DFT results

surface-hydroxylated bixbyite-structured In2O3(111) bearing 3.4 bridge-bonded OH per nm², surface In atom (bonded to 5 O, and to S of the adsorbate; 1.6 Å below the adsorbate-free surface's top heavy atom) beside reacted EtSH (split into C2H5S (on In) and H (on O)), θ = 0.56 nm⁻² | PBEsol ΔSCF on r²SCAN+rVV10 geometries (remark: its lab check passed, but had no case like this; other products may be lower) | ΔBE(In 3d5/2) vs. the substrate peak: 0.36 eV
amorphous InGaZnO4 with 6.9 OH groups/nm², In atom (in C5H8InO3; bonded to 3 O, and to 2 O of the surface) of the adsorbed product of the step O-In(acac)2* + H2O → O-In(OH)(acac)* + Hacac (earlier: In(acac)3 binds at O-H and loses acac as Hacac), θ = 0.86 nm⁻² | PBEsol ΔSCF on r²SCAN+rVV10 geometries (remark: not checked against measurements; one small patch, and a learned potential made the glass; the surface is metastable, as it has a lower form; the product may have lower forms) | core-level In 3d5/2 binding-energy shift (relative to In bonded to 6 O in gaseous In(acac)3): -0.21 eV